Calculated properties

compound & space group & system & theory & remark & orbital MR (B ⊥ I, Bλ = 100 T nm, three-axis average) [%] & orbital MR (B ⊥ I, Bλ = 1000 T nm, three-axis average) [%] & longitudinal orbital magnetoresistance Δρ/ρ at Bℓ = 100 T nm, averaged over three axes [%] & longitudinal orbital magnetoresistance Δρ/ρ at Bℓ = 1000 T nm, averaged over three axes [%] \\
\hline
FeSi-type ReSi & - & after r2SCAN structural relaxation & PBEsol + Boltzmann transport with a constant mean free path & not checked against measurements & 0.55 & 26 & 0.18 & 8.2 \\
hexagonal NbAu$_2$ & P6/mmm, hexagonal & after r2SCAN structural relaxation & PBEsol + Boltzmann transport with a constant mean free path & not checked against measurements; the lattice has imaginary phonons at 295 K in one or more functionals & 0.78 & 32 & 0.14 & 2.6 \\
B2 Mg$_{0.5}$Hg$_{0.5}$ & - & after r2SCAN structural relaxation & r²SCAN+SOC + Boltzmann transport with a constant mean free path & not checked against measurements & 1.3 & 37 & 0.56 & 18 \\
B2 MgTl & Pm-3m & r2SCAN structure & HSE06 + Boltzmann transport with a constant mean free path & not checked against measurements & 1.7 & 41 & 0.77 & 14 \\
orthorhombic La$_2$Zn$_5$Sn & Cmcm, orthorhombic & r²SCAN geometry, a < c < b setting & HSE06 + Boltzmann transport with a constant mean free path & not checked against measurements & 3.0 & 73 & 1.6 & 30 \\
orthorhombic Pd$_3$Te$_2$ & Cmcm, orthorhombic & r²SCAN geometry, a < c < b setting & PBEsol + Boltzmann transport with a constant mean free path & not checked against measurements & 2.7 & 63 & 1.5 & 26 \\
C15 LuRh$_2$ & Fd$\bar{3}$m, cubic & after r2SCAN structural relaxation & r²SCAN + Boltzmann transport with a constant mean free path & not checked against measurements & 2.7 & 63 & 0.87 & 14 \\
hexagonal Cs$_7$O & P$\bar{6}$m2, hexagonal & after r2SCAN structural relaxation & r²SCAN + Boltzmann transport with a constant mean free path & not checked against measurements & 14 & 200 & 6.8 & 56 \\
La5B2N6 & C2/m & r2SCAN structure, axes b < c < a & HSE06 + Boltzmann transport with a constant mean free path & not checked against measurements & 0.40 & 31 & 0.053 & 3.4 \\
BaTiSe3 & P63/mmc & r2SCAN structure & LAK + Boltzmann transport with a constant mean free path & not checked against measurements; without dispersion, so weakly bound layers or chains may lie too far apart; its Fermi surface is small, so slight doping could change this greatly & 6.5 & 140 & 3.1 & 36 \\
cubic CdPd$_3$O$_4$ & Pm$\bar{3}$n, cubic & after r2SCAN structural relaxation & LAK + Boltzmann transport with a constant mean free path & not checked against measurements; it has a gap, or nearly one, in some functional, so may be no metal & 4.5 & 140 & 1.3 & 16 \\
CrB-type VB & Cmcm & r2SCAN structure, axes c < a < b & HSE06 + Boltzmann transport with a constant mean free path & not checked against measurements & 1.6 & 51 & 1.1 & 31 \\
CaCoSi & P4/nmm & r2SCAN structure & LAK + Boltzmann transport with a constant mean free path & not checked against measurements; without dispersion, so weakly bound layers or chains may lie too far apart & 0.36 & 14 & 0.11 & 4.0 \\
monoclinic W$_2$NiP$_3$ & C2/m, monoclinic & crystal structure from r²SCAN, cell edges b, c, a in order of increasing length & r²SCAN+SOC + Boltzmann transport with a constant mean free path & not checked against measurements & 1.9 & 64 & 1.2 & 30 \\
ZrVP & Pnma & r2SCAN structure, axes b < a < c & HSE06 + Boltzmann transport with a constant mean free path & not checked against measurements & 4.1 & 120 & 1.7 & 33 \\
B11 ZrAg & - & after r2SCAN structural relaxation & r²SCAN+SOC + Boltzmann transport with a constant mean free path & not checked against measurements & 0.63 & 22 & 0.24 & 9.4 \\
tetragonal Ta$_5$Ni$_4$P$_4$ & I4/m, tetragonal & after r2SCAN structural relaxation & r²SCAN + Boltzmann transport with a constant mean free path & not checked against measurements & 2.1 & 56 & 0.94 & 18 \\
Pt2Mo-type VNi2 & Immm & r2SCAN structure, axes a < b < c & HSE06 + Boltzmann transport with a constant mean free path & not checked against measurements & 0.52 & 18 & 0.42 & 13 \\
orthorhombic Pd$_3$Bi & Pmma, orthorhombic & r²SCAN geometry, cell setting with c < b < a & HSE06 + Boltzmann transport with a constant mean free path & not checked against measurements & 3.0 & 59 & 1.7 & 23 \\
orthorhombic NiSb$_2$ & Pnnm, orthorhombic & relaxed using the r2SCAN functional, c the shortest axis and b the longest & r²SCAN + Boltzmann transport with a constant mean free path & not checked against measurements & 1.3 & 41 & 0.61 & 15 \\
EuGe2-type CaSi$_2$ & - & after r2SCAN structural relaxation & LAK + Boltzmann transport with a constant mean free path & not checked against measurements & 0.77 & 44 & 0.21 & 8.2 \\
hexagonal KPb$_2$ & P6$_3$/mmc, hexagonal & after r2SCAN structural relaxation & r²SCAN+SOC + Boltzmann transport with a constant mean free path & not checked against measurements & 2.6 & 61 & 0.70 & 15 \\
hexagonal LaPdAs & P6$_3$/mmc, hexagonal & after r2SCAN structural relaxation & r²SCAN + Boltzmann transport with a constant mean free path & not checked against measurements & 2.1 & 140 & 0.053 & 1.0 \\
LuRe2 & P63/mmc & r2SCAN structure & HSE06 + Boltzmann transport with a constant mean free path & not checked against measurements & 1.6 & 44 & 0.58 & 9.8 \\